Task: estimate the HSE06 result for Ca4MoW2SeO16 (space group P2) (remark: doubtful: it includes the strain energy of another functional's geometry).
Answer: mixing energy relative to Ca2MoWO8 and Ca2WSeO8 in the P2/c structure -0.297 meV/atom